crystal & case & functional & remark & ¹⁷O quadrupolar coupling constant C_Q [MHz] \\
\hline
InGaZnO$_{4}$ in a low-density amorphous state at 5.24 g/cm³ & O atom (bonded to 1 In, 1 Ga and 1 Zn; 3.20 Å from the defect) at interstitial H (charge -1; as H on metal; nearest metals Ga at 1.6 Å, In at 2.7 Å, Ga at 2.7 Å, Ga at 2.9 Å and Zn at 2.9 Å) & HSE06 on r²SCAN geometries & such values missed their lab check; a learned potential made the glass; usually not the lowest form at this charge & 5.78 \\